At the HSE06 on r2SCAN geometries level, a Ga atom (bonded to 4 O at 1.78 to 1.88 Å) in glassy Ga2O3 (defect-free, melt-quenched sample 2) (remark: such values missed their lab check; a learned potential made the glass) shows a quadrupole coupling C_Q of ⁷¹Ga of 23.4 MHz.

According to LAK on r2SCAN geometries, a Ga atom (neighbours O at 1.86, 1.87, 1.92 and 1.93 Å; nearest metal Zn at 2.98 Å; 2.33 Å from the defect) at an O vacancy (charge +2; the missing O was bonded to 2 Ga and 1 Zn; nearest metals Ga at 2.3 Å, Zn at 2.6 Å, Ga at 3.0 Å, Ga at 3.4 Å and Zn at 3.4 Å) in glassy InGaZnO4 (remark: such values missed their lab check; a learned potential made the glass) has a quadrupole coupling C_Q of ⁷¹Ga of 51.7 MHz and a field-gradient asymmetry η of 0.29.

At the HSE06 on r2SCAN geometries level, a Ga atom (bonded to 4 O; 3.26 Å from the defect) at an O vacancy (charge 0; the missing O was bonded to 1 Ga and 2 Zn; nearest metals Ga at 1.6 Å, Zn at 1.6 Å, Zn at 1.7 Å, Zn at 3.2 Å and Ga at 3.3 Å) in amorphous Ga-Zn oxide (Ga:Zn = 1:5) (remark: such values missed their lab check; a learned potential made the glass) shows a quadrupole coupling C_Q of ⁷¹Ga of 27.3 MHz.

According to HSE06 on r2SCAN geometries, a Ga atom (bonded to 4 O at 1.83 to 1.90 Å) (the higher in coupling of 2 such) in amorphous In-Ga-Zn-O (In:Ga:Zn = 4:2:3) (defect-free, melt-quenched sample 3) (remark: such values missed their lab check; a learned potential made the glass; the sign means little, as η is near 1) has a quadrupole coupling C_Q of ⁷¹Ga of 17.7 MHz.

According to r²SCAN, a Ga atom (bonded to 4 O at 1.79 to 1.86 Å) (the lower in coupling of 2 such) in amorphous In-Ga-Zn oxide (In:Ga:Zn = 1:3:2) (defect-free, quenched sample 1) (remark: such values missed their lab check; a learned potential made the glass) has a quadrupole coupling C_Q of ⁷¹Ga of -17.8 MHz and a field-gradient asymmetry η of 0.69.

At the r²SCAN level, a Ga atom (bonded to 4 O; 2.34 Å from the defect) at interstitial H (charge -1; as H on metal; nearest metals Zn at 1.8 Å, In at 1.8 Å, Ga at 2.3 Å, Zn at 2.6 Å and In at 3.5 Å) in amorphous In-Ga-Zn-O (In:Ga:Zn = 3:1:2) (remark: such values missed their lab check; a learned potential made the glass; usually not the lowest form at this charge) shows a quadrupole coupling C_Q of ⁷¹Ga of 19.5 MHz and a field-gradient asymmetry η of 0.70.

At the r²SCAN level, a Ga atom (bonded to 5 O at 1.84 to 2.00 Å) in In-Ga-O in the amorphous phase (In:Ga at. ratio 2:1) (defect-free, melt-quenched sample 2) (remark: such values missed their lab check; a learned potential made the glass) shows a quadrupole coupling C_Q of ⁷¹Ga of 9.7 MHz and a field-gradient asymmetry η of 0.63.

According to HSE06 on r2SCAN geometries, a Ga atom (bonded to 4 O at 1.81 to 1.84 Å) in amorphous In-Ga-Zn-O (In:Ga:Zn = 1:1:4) (defect-free, melt-quenched sample 4) (remark: such values missed their lab check; a learned potential made the glass) has a quadrupole coupling C_Q of ⁷¹Ga of -11.7 MHz.

At the LAK on r2SCAN geometries level, a Ga atom (bonded to 4 O; 3.05 Å from the defect) at an O vacancy (charge +2; the missing O was bonded to 1 In and 2 Ga; nearest metals In at 2.2 Å, Ga at 3.0 Å, Ga at 3.0 Å, Zn at 3.1 Å and Ga at 3.4 Å) in amorphous In-Ga-Zn-O (In:Ga:Zn = 1:1:2) (remark: such values missed their lab check; a learned potential made the glass; the sign means little, as η is near 1) shows a quadrupole coupling C_Q of ⁷¹Ga of -20.4 MHz.

According to HSE06 on r2SCAN geometries, a Ga atom (bonded to 3 O and 1 H; to 4 O without the defect; 1.76 Å from the defect) at an O vacancy holding two H (charge +2; as one H on metal and a hydroxyl; the missing O was bonded to 2 Ga and 1 Zn; nearest metals Ga at 1.8 Å, Ga at 1.9 Å, Zn at 2.3 Å, Zn at 2.7 Å and Zn at 3.6 Å) in Ga-Zn-O in the amorphous phase (Ga:Zn at. ratio 1:2) (remark: such values missed their lab check; a learned potential made the glass) has a quadrupole coupling C_Q of ⁷¹Ga of -34.8 MHz.

According to LAK on r2SCAN geometries, a Ga atom (bonded to 4 O at 1.83 to 1.85 Å) in amorphous In-Ga-Zn-O (In:Ga:Zn = 2:3:1) (defect-free, melt-quenched sample 1) (remark: such values missed their lab check; a learned potential made the glass) has a quadrupole coupling C_Q of ⁷¹Ga of 13.1 MHz.

At the r²SCAN level, a Ga atom (bonded to 4 O; 3.72 Å from the defect) at an O vacancy (charge +2; the missing O was bonded to 4 Ga; nearest metals Ga at 2.2 Å, Ga at 2.2 Å, Ga at 2.5 Å, Ga at 2.7 Å and Ga at 3.5 Å) in In-Ga-O in the amorphous phase (In:Ga at. ratio 1:5) (remark: such values missed their lab check; a learned potential made the glass) shows a quadrupole coupling C_Q of ⁷¹Ga of -15.7 MHz and a field-gradient asymmetry η of 0.41.